DFT results

HfTiP (hafnium titanium phosphide) (P31m), V_Ti^{0}, 27-atom supercell
functional: DFT-HSE06
DOS within ~0.4 eV of EF: 0.368 states/eV per atom

intermetallic EuCdSn (P6_3mc), Ga_Sn, 1 in every 12 substituted
functional: BEEF-vdW
remark: doubtful
DOS within ~0.4 eV of EF: 2.225 states/eV per atom

Pd3AuSn2Sb6 (R-3), Ag substituting for Pd, 1 in 6
functional: HSEsol
DOS within ~0.4 eV of EF: 0.348 states/eV per atom

HfTi4NbN6 (hafnium titanium niobium nitride) (P3m1), Bi_Ti (site 1 of 4), 1 in every 16 substituted
functional: DFT-PBEsol
DOS within ~0.4 eV of EF: 0.411 states/eV per atom

A15 Mo3Sn (Pm-3n), Na substituting for Sn, 1 in 8
functional: HISS
DOS within ~0.4 eV of EF: 0.426 states/eV per atom

intermetallic La8Ru3Pt2 (P-1)
functional: EV93
DOS within ~0.4 eV of EF: 0.718 states/eV per atom

Ti5B3Si2 (C2/m)
functional: rMS-RPBEl
DOS within ~0.4 eV of EF: 0.484 states/eV per atom

intermetallic V5Mn6Al (Immm)
functional: DFT (LDA)
remark: doubtful
DOS within ~0.4 eV of EF: 0.696 states/eV per atom
electron spin polarization in an energy window around EF: -37.86 %
maximum site-projected spin moment: 0.957 μ_B

V3Te2 (vanadium telluride) (I4/mmm)
functional: OFR2
DOS within ~0.4 eV of EF: 0.705 states/eV per atom

intermetallic ScZr2Al (P4/mmm)
functional: DFT (LDA)
DOS within ~0.4 eV of EF: 0.982 states/eV per atom

Fe10O11 (iron oxide) (P-1)
functional: DFT-r2SCAN
remark: not the ground state
DOS within ~0.4 eV of EF: 0.281 states/eV per atom
electron spin polarization in an energy window around EF: -99.94 %
maximum site-projected spin moment: 3.737 μ_B

D022 NbAl3, Be_Al (site 1 of 2), x_Be = 6.67%
functional: r²SCAN-L
DOS within ~0.4 eV of EF: 0.239 states/eV per atom

intermetallic Zn3Al (I4/mmm), V_Zn^{0} (site 1 of 2), 32-atom supercell
functional: DFT-HSE06
DOS within ~0.4 eV of EF: 0.272 states/eV per atom

intermetallic Mg2NiCu3 (R-3m), Ca_Mg, 1 in every 8 substituted
functional: vdW-DF3-opt2
DOS within ~0.4 eV of EF: 0.392 states/eV per atom

half-Heusler MgPtSn, V_Sn^{0}, 24-atom supercell
functional: DFT-HSE06
remark: doubtful
DOS within ~0.4 eV of EF: 0.351 states/eV per atom

VB (vanadium boride) (Pnma), Vac_V^{0}, 32-atom supercell
functional: DFT-HSE06
DOS within ~0.4 eV of EF: 0.268 states/eV per atom

intermetallic Mg4IrZn (I4/m), Ag_Ir, 1 in every 10 substituted
functional: optB88-vdW
DOS within ~0.4 eV of EF: 0.408 states/eV per atom

Pd2F5 (P-1), S substituting for F (site 2 of 3), 1 in 20
functional: DFT-PBEsol
DOS within ~0.4 eV of EF: 0.534 states/eV per atom

rhodplumsite (Rh3Pb2S2), Cd_Pb (6-fold site), 1 in every 8 substituted
functional: SCAN
DOS within ~0.4 eV of EF: 0.379 states/eV per atom

Ta2W3C5 (tantalum tungsten carbide) (P-6m2), V_C^{0} (next to 6 Ta), 40-atom supercell
functional: DFT-r2SCAN
DOS within ~0.4 eV of EF: 0.344 states/eV per atom

SnGeTe3 (P-31m), Sn_Ge^{0}, 30-atom supercell
functional: rVV10
DOS within ~0.4 eV of EF: 0.420 states/eV per atom

BaGa3Si (I4mm), neutral Si vacancy, 45-atom cell
functional: DFT-r2SCAN
DOS within ~0.4 eV of EF: 0.278 states/eV per atom

V13Pd3 (Amm2), neutral V vacancy (site 2 of 7), 32-atom cell
functional: optB88-vdW
DOS within ~0.4 eV of EF: 1.091 states/eV per atom

La2Ru2Ir2As3P (C2)
functional: rVV10+SOC
DOS within ~0.4 eV of EF: 0.588 states/eV per atom

ZrTi2InB (zirconium titanium indium boride) (P2/m), Hf_Zr, 1 in every 6 substituted
functional: DFT (LDA)
DOS within ~0.4 eV of EF: 0.708 states/eV per atom

Ti2TaSi5Ge (P1)
functional: DFT-r2SCAN
DOS within ~0.4 eV of EF: 0.294 states/eV per atom
Hill shear modulus: 139.2 GPa
isotropic Young's modulus in the Voigt–Reuss–Hill (VRH) scheme: 324.4 GPa
excess enthalpy over a mechanical mixture of C222 Ti2TaGe6 and C222 Ti2TaSi6: 10.25 meV per atom
Poisson's ratio from the Hill-averaged bulk and shear moduli: 0.165
longitudinal acoustic velocity (polycrystalline average): 7.435 km s⁻¹

Ti3AsN (Cmcm)
functional: DFT-r2SCAN
DOS within ~0.4 eV of EF: 0.504 states/eV per atom

intermetallic Mn3Fe3PtNi (P4mm)
functional: DFT-r2SCAN
remark: doubtful: the cell isn't fully relaxed
DOS within ~0.4 eV of EF: 0.637 states/eV per atom
electron spin polarization in an energy window around EF: -54.40 %
maximum site-projected spin moment: 3.753 μ_B

ζ′-Ag2Ga
functional: WC
DOS within ~0.4 eV of EF: 0.319 states/eV per atom

B2 CoAl (Pm-3m), Ta substituting for Co, 1 in 16
functional: DFT-r2SCAN
remark: doubtful
DOS within ~0.4 eV of EF: 0.397 states/eV per atom
electron spin polarization in an energy window around EF: 42.49 %
net magnetic moment of the simulation cell (spin only): 5.938 μ_B
maximum site-projected spin moment: 0.870 μ_B

intermetallic Hf4PdGa (P4/mcc), Ag_Pd, 1 in every 4 substituted
functional: DFT-r2SCAN
DOS within ~0.4 eV of EF: 0.964 states/eV per atom

intermetallic MgAuCu2 (I4/mmm), Pd_Au, x_Pd = 11.1%
functional: DFT-r2SCAN
DOS within ~0.4 eV of EF: 0.283 states/eV per atom